First-principles data

the reaction Al(EtCp)Cl2* → Al(EtCp)Cl* + Cl* on Al/Ir-terminated IrAl(110) / harmonic transition-state theory on RPBE//rev-vdW-DF2 / base-10 logarithm of the forward reaction rate constant in s⁻¹ at 200 °C 8.8 / base-10 logarithm of the forward reaction rate constant in s⁻¹ at 300 °C 9.5 / base-10 logarithm of the forward reaction rate constant in s⁻¹ at 400 °C 10.0 / log10 of the site-normalized backward rate constant in s⁻¹ at unit coverages, 300 °C 8.6 / log10 of the fraction of gas-phase collisions with the surface that lead to reaction at 300 °C -0.6
Langmuir–Hinshelwood step cyclo[C(CHCH)CHCHCHCH](a) + O(a) → cyclo[C(CHC)CHCHCHCH](a) + OH(a) over Ni(111) / harmonic transition-state theory on r2SCAN+rVV10//rev-vdW-DF2 (remark: the same calculation in rev-vdW-DF2 missed its lab check on barriers) / 200 °C forward rate constant per site at unit coverages, log10(k/s⁻¹) 0.6 / 300 °C forward rate constant per site at unit coverages, log10(k/s⁻¹) 2.8 / 400 °C forward rate constant per site at unit coverages, log10(k/s⁻¹) 4.4 / log10 of the site-normalized backward rate constant in s⁻¹ at unit coverages, 300 °C 3.4
dissociation of adsorbed OH into H* and O* on Mo(110) at an O precoverage of 10.7 nm⁻², A = 1.12 nm² / harmonic transition-state theory on optB88-vdW//rev-vdW-DF2 (remark: the same calculation in rev-vdW-DF2 missed its lab check on clean surfaces' barriers; the layer has a lower arrangement that the search missed) / base-10 logarithm of the forward reaction rate constant in s⁻¹ at 200 °C 1.0 / base-10 logarithm of the forward reaction rate constant in s⁻¹ at 300 °C 3.1 / base-10 logarithm of the forward reaction rate constant in s⁻¹ at 400 °C 4.6
reaction HI* + O* → OH* + I* on Si-terminated CoSi2(111) / harmonic transition-state theory on rev-vdW-DF2 (remark: this method missed its lab check on barriers) / 200 °C forward rate constant per site at unit coverages, log10(k/s⁻¹) 12.4 / 300 °C forward rate constant per site at unit coverages, log10(k/s⁻¹) 12.5 / 400 °C forward rate constant per site at unit coverages, log10(k/s⁻¹) 12.6 / log10 of the site-normalized backward rate constant in s⁻¹ at unit coverages, 300 °C -1.4
H2O(a) + F(a) → HF(a) + OH(a) on tetragonal WSi2(112) (Si-terminated) / harmonic transition-state theory on optB88-vdW//rev-vdW-DF2 (remark: the same calculation in rev-vdW-DF2 missed its lab check on barriers; the surface itself rearranges) / 200 °C forward rate constant per site at unit coverages, log10(k/s⁻¹) 6.2 / 300 °C forward rate constant per site at unit coverages, log10(k/s⁻¹) 7.1 / 400 °C forward rate constant per site at unit coverages, log10(k/s⁻¹) 7.7 / log10 of the site-normalized backward rate constant in s⁻¹ at unit coverages, 300 °C 10.6
*CH2C(C)C(C)CHO → *CH2C(C)C(C)CO + *H over Ru(0001) / harmonic transition-state theory on rev-vdW-DF2 (remark: this method missed its lab check on barriers) / base-10 logarithm of the forward reaction rate constant in s⁻¹ at 200 °C 6.9 / base-10 logarithm of the forward reaction rate constant in s⁻¹ at 300 °C 8.1 / base-10 logarithm of the forward reaction rate constant in s⁻¹ at 400 °C 9.0 / log10 of the site-normalized backward rate constant in s⁻¹ at unit coverages, 300 °C 7.7
the reaction SiI2OCH(CH2N(CH3)2)(CH3)* → SiIOCH(CH2N(CH3)2)(CH3)* + I* on Si-terminated NiSi2(111) / harmonic transition-state theory on optB88-vdW//rev-vdW-DF2 (remark: the same calculation in rev-vdW-DF2 missed its lab check on barriers) / base-10 logarithm of the forward reaction rate constant in s⁻¹ at 200 °C 7.1 / base-10 logarithm of the forward reaction rate constant in s⁻¹ at 300 °C 8.1 / base-10 logarithm of the forward reaction rate constant in s⁻¹ at 400 °C 8.8 / log10 of the site-normalized backward rate constant in s⁻¹ at unit coverages, 300 °C 8.3
elementary step BH3* + Cl* → BH2* + HCl* on Ir(111) / harmonic transition-state theory on RPBE//rev-vdW-DF2 (remark: only an estimate, as no saddle converged) / 200 °C forward rate constant per site at unit coverages, log10(k/s⁻¹) 4.3 / 300 °C forward rate constant per site at unit coverages, log10(k/s⁻¹) 6.0 / 400 °C forward rate constant per site at unit coverages, log10(k/s⁻¹) 7.1 / log10 of the site-normalized backward rate constant in s⁻¹ at unit coverages, 300 °C 12.5
the reaction HCO* → CO* + H* on Si-terminated Mo3Si(110) / harmonic transition-state theory on r2SCAN+rVV10//rev-vdW-DF2 (remark: the same calculation in rev-vdW-DF2 missed its lab check on barriers; the saddle is mainly another motion than the bond's breaking) / base-10 logarithm of the forward reaction rate constant in s⁻¹ at 200 °C 8.5 / base-10 logarithm of the forward reaction rate constant in s⁻¹ at 300 °C 9.5 / base-10 logarithm of the forward reaction rate constant in s⁻¹ at 400 °C 10.2 / log10 of the site-normalized backward rate constant in s⁻¹ at unit coverages, 300 °C 2.8
dissociation of CH3C* into CH2C* and H* on N-terminated ε-TaN(10-11) / harmonic transition-state theory on optB88-vdW//rev-vdW-DF2 (remark: the same calculation in rev-vdW-DF2 missed its lab check on barriers; the barrier may be too low, as DFT didn't follow the whole path; the saddle is mainly another motion than the bond's breaking) / base-10 logarithm of the forward reaction rate constant in s⁻¹ at 200 °C 5.4 / base-10 logarithm of the forward reaction rate constant in s⁻¹ at 300 °C 6.6 / base-10 logarithm of the forward reaction rate constant in s⁻¹ at 400 °C 7.5 / log10 of the site-normalized backward rate constant in s⁻¹ at unit coverages, 300 °C 3.0
COOH* → CO* + OH* on Si-terminated TaSi2(10-12) / harmonic transition-state theory on r2SCAN+rVV10//rev-vdW-DF2 (remark: the same calculation in rev-vdW-DF2 missed its lab check on barriers; the surface itself rearranges) / base-10 logarithm of the forward reaction rate constant in s⁻¹ at 200 °C 3.1 / base-10 logarithm of the forward reaction rate constant in s⁻¹ at 300 °C 4.8 / base-10 logarithm of the forward reaction rate constant in s⁻¹ at 400 °C 6.0 / log10 of the site-normalized backward rate constant in s⁻¹ at unit coverages, 300 °C -5.0
the reaction Rh(PF3)* → Rh* + PF3* on Al/Rh-terminated RhAl(110) / harmonic transition-state theory on rev-vdW-DF2 (remark: this method missed its lab check on barriers) / base-10 logarithm of the forward reaction rate constant in s⁻¹ at 200 °C 1.5 / base-10 logarithm of the forward reaction rate constant in s⁻¹ at 300 °C 3.4 / base-10 logarithm of the forward reaction rate constant in s⁻¹ at 400 °C 4.7 / log10 of the site-normalized backward rate constant in s⁻¹ at unit coverages, 300 °C 3.9
H loss from CH3CH2CH3* to give CH3CHCH3* and H* on Si-terminated C49-TiSi2(021) (a axis shortest, b axis longest) / harmonic transition-state theory on rev-vdW-DF2 (remark: this method missed its lab check on barriers) / base-10 logarithm of the forward reaction rate constant in s⁻¹ at 200 °C -1.4 / base-10 logarithm of the forward reaction rate constant in s⁻¹ at 300 °C 1.0 / base-10 logarithm of the forward reaction rate constant in s⁻¹ at 400 °C 2.7 / log10 of the site-normalized backward rate constant in s⁻¹ at unit coverages, 300 °C -1.3 / log10 of the fraction of gas-phase collisions with the surface that lead to reaction at 300 °C -11.7
elementary step CH3* + O* → CH2* + OH* on W(110) / harmonic transition-state theory on optB88-vdW//rev-vdW-DF2 (remark: the same calculation in rev-vdW-DF2 missed its lab check on barriers) / 200 °C forward rate constant per site at unit coverages, log10(k/s⁻¹) -1.4 / 300 °C forward rate constant per site at unit coverages, log10(k/s⁻¹) 1.1 / 400 °C forward rate constant per site at unit coverages, log10(k/s⁻¹) 2.9 / log10 of the site-normalized backward rate constant in s⁻¹ at unit coverages, 300 °C 8.5
loss of chlorine from Al(CH3CH(CH2)CH3)2Cl* to form Al(CH3CH(CH2)CH3)2* and Cl* on aluminum-terminated Al3Ta(110) / harmonic transition-state theory on RPBE//rev-vdW-DF2 (remark: a pose with a barely broken bond is lower) / base-10 logarithm of the forward reaction rate constant in s⁻¹ at 200 °C 9.2 / base-10 logarithm of the forward reaction rate constant in s⁻¹ at 300 °C 9.8 / base-10 logarithm of the forward reaction rate constant in s⁻¹ at 400 °C 10.2
reaction Rh(acac)(CO)2* + O* → Rh(CH3C(O)CHC(CH2)O)(CO)2* + OH* on Rh(111) precovered with 7.6 O per nm², 1.57 nm² cell, acac: acetylacetonate / harmonic transition-state theory on r2SCAN+rVV10//rev-vdW-DF2 (remark: the same calculation in rev-vdW-DF2 missed its lab check on clean surfaces' barriers; the layer rearranges into a higher form than its reference, and a lower one may exist; the search may have missed a lower arrangement of the layer; the slab's lower magnetic state isn't used; may be too fast, as any rise to the separated fragments isn't counted) / 200 °C forward rate constant per site at unit coverages, log10(k/s⁻¹) 4.2 / 300 °C forward rate constant per site at unit coverages, log10(k/s⁻¹) 5.6 / 400 °C forward rate constant per site at unit coverages, log10(k/s⁻¹) 6.6
reaction Cu(CH3N(CH3)CH2C(CH3)O)(dmap)* → Cu(dmap)* + CH3N(CH3)CH2C(CH3)O* on Cu(111), dmap: 1-dimethylamino-2-propoxide / harmonic transition-state theory on r2SCAN+rVV10//rev-vdW-DF2 (remark: the same calculation in rev-vdW-DF2 missed its lab check on barriers; no saddle was found on the path) / base-10 logarithm of the forward reaction rate constant in s⁻¹ at 200 °C 12.1 / base-10 logarithm of the forward reaction rate constant in s⁻¹ at 300 °C 12.5 / base-10 logarithm of the forward reaction rate constant in s⁻¹ at 400 °C 12.7 / log10 of the site-normalized backward rate constant in s⁻¹ at unit coverages, 300 °C 12.8
surface reaction CH3CH(CH)CH3* → CH3CH(C)CH3* + H* on the Al-terminated γ-TiAl(110) surface / harmonic transition-state theory on r2SCAN+rVV10//rev-vdW-DF2 (remark: the same calculation in rev-vdW-DF2 missed its lab check on barriers; the slab's lower magnetic state isn't used) / base-10 logarithm of the forward reaction rate constant in s⁻¹ at 200 °C 10.1 / base-10 logarithm of the forward reaction rate constant in s⁻¹ at 300 °C 10.6 / base-10 logarithm of the forward reaction rate constant in s⁻¹ at 400 °C 11.0 / log10 of the site-normalized backward rate constant in s⁻¹ at unit coverages, 300 °C 5.6
reaction Ru(EtCp)* + H* → Ru* + EtCpH* on Ru/Si-terminated CsCl-type RuSi(110), EtCpH: 1-ethylcyclopentadiene / harmonic transition-state theory on rev-vdW-DF2 (remark: this method missed its lab check on barriers; the saddle has no imaginary mode on a rigid slab; close to its periodic image, so may depend on the cell's size; the saddle is only one stage's, and another may be higher; the barrier may be too low, as DFT didn't follow the whole path; DFT didn't follow the whole path) / 200 °C forward rate constant per site at unit coverages, log10(k/s⁻¹) -17.9 / 300 °C forward rate constant per site at unit coverages, log10(k/s⁻¹) -12.9 / 400 °C forward rate constant per site at unit coverages, log10(k/s⁻¹) -9.4 / log10 of the site-normalized backward rate constant in s⁻¹ at unit coverages, 300 °C 1.9
the reaction Al(CH3)I2* → Al(CH3)I* + I* on Al-terminated Al3Ti(110) / harmonic transition-state theory on rev-vdW-DF2 (remark: this method missed its lab check on barriers) / base-10 logarithm of the forward reaction rate constant in s⁻¹ at 200 °C 12.0 / base-10 logarithm of the forward reaction rate constant in s⁻¹ at 300 °C 12.0 / base-10 logarithm of the forward reaction rate constant in s⁻¹ at 400 °C 12.1 / log10 of the site-normalized backward rate constant in s⁻¹ at unit coverages, 300 °C 12.1 / log10 of the fraction of gas-phase collisions with the surface that lead to reaction at 300 °C 0.0
the reaction Ti(N(CH3)2)2(NH2)(Cp)* → Ti(N(CH3)2)2Cp(NH)* + H* on N/Ti-terminated TiN(100) / harmonic transition-state theory on rev-vdW-DF2 (remark: this method missed its lab check on barriers) / base-10 logarithm of the forward reaction rate constant in s⁻¹ at 200 °C 2.4 / base-10 logarithm of the forward reaction rate constant in s⁻¹ at 300 °C 4.3 / base-10 logarithm of the forward reaction rate constant in s⁻¹ at 400 °C 5.6 / log10 of the site-normalized backward rate constant in s⁻¹ at unit coverages, 300 °C 6.3
surface decomposition of SiI2* to SiI* + I* on the Si termination of tetragonal-phase MoSi2(112) / harmonic transition-state theory on rev-vdW-DF2 (remark: this method missed its lab check on barriers; a pose with a barely broken bond is lower) / base-10 logarithm of the forward reaction rate constant in s⁻¹ at 200 °C 11.8 / base-10 logarithm of the forward reaction rate constant in s⁻¹ at 300 °C 11.9 / base-10 logarithm of the forward reaction rate constant in s⁻¹ at 400 °C 11.9
Ni(tmeda)Cl2* + Al(CH3)3* → Ni(tmeda)Cl* + Al(CH3)3Cl* on the Al/Ni-terminated NiAl(110) surface, tmeda: tetramethylethylenediamine / harmonic transition-state theory on RPBE//rev-vdW-DF2 (remark: close to its periodic image, so may depend on the cell's size; the path may rise further; only an estimate, as no saddle converged; further bonds break past the saddle) / 200 °C forward rate constant per site at unit coverages, log10(k/s⁻¹) 3.3 / 300 °C forward rate constant per site at unit coverages, log10(k/s⁻¹) 4.7 / 400 °C forward rate constant per site at unit coverages, log10(k/s⁻¹) 5.8 / log10 of the site-normalized backward rate constant in s⁻¹ at unit coverages, 300 °C -0.8
reaction SiClF(a) → SiF(a) + Cl(a) on IrSi(011), Si termination, b < a < c axis convention / harmonic transition-state theory on rev-vdW-DF2 (remark: this method missed its lab check on barriers) / base-10 logarithm of the forward reaction rate constant in s⁻¹ at 200 °C 8.3 / base-10 logarithm of the forward reaction rate constant in s⁻¹ at 300 °C 9.1 / base-10 logarithm of the forward reaction rate constant in s⁻¹ at 400 °C 9.7 / log10 of the site-normalized backward rate constant in s⁻¹ at unit coverages, 300 °C 9.2
the reaction Mo(NH)(PF3)* → MoN(PF3)* + H* on Mo/N-terminated β-Mo2N(001) / harmonic transition-state theory on optB88-vdW//rev-vdW-DF2 (remark: the same calculation in rev-vdW-DF2 missed its lab check on barriers; the barrier may be far too high, as the path may not begin at the reactant's lowest pose) / base-10 logarithm of the forward reaction rate constant in s⁻¹ at 200 °C -0.2 / base-10 logarithm of the forward reaction rate constant in s⁻¹ at 300 °C 2.3 / base-10 logarithm of the forward reaction rate constant in s⁻¹ at 400 °C 4.0 / log10 of the site-normalized backward rate constant in s⁻¹ at unit coverages, 300 °C 2.9
reaction Co(Cp)* → Co(cyclo[CCHCHCHCH])* + H* on Al/Co-terminated CoAl(110) / harmonic transition-state theory on optB88-vdW//rev-vdW-DF2 (remark: the same calculation in rev-vdW-DF2 missed its lab check on barriers) / base-10 logarithm of the forward reaction rate constant in s⁻¹ at 200 °C 1.0 / base-10 logarithm of the forward reaction rate constant in s⁻¹ at 300 °C 2.9 / base-10 logarithm of the forward reaction rate constant in s⁻¹ at 400 °C 4.3 / log10 of the site-normalized backward rate constant in s⁻¹ at unit coverages, 300 °C 6.6
the reaction B2* → 2 B* on Al-terminated RuAl(100) / harmonic transition-state theory on r2SCAN+rVV10//rev-vdW-DF2 (remark: the same calculation in rev-vdW-DF2 missed its lab check on barriers; the saddle has no imaginary mode on a rigid slab) / base-10 logarithm of the forward reaction rate constant in s⁻¹ at 200 °C -4.8 / base-10 logarithm of the forward reaction rate constant in s⁻¹ at 300 °C -1.6 / base-10 logarithm of the forward reaction rate constant in s⁻¹ at 400 °C 0.7